aluminum homoepitaxy on the (100) surface at a growth temperature of 150 K and a growth rate of 0.1 ML/s was studied in PBE barriers and bonds in kinetic Monte Carlo, where its log10 island density (cm^-2) equals 13.41 and its bare area fraction of the seed at θ = 1 ML equals 18.0 %.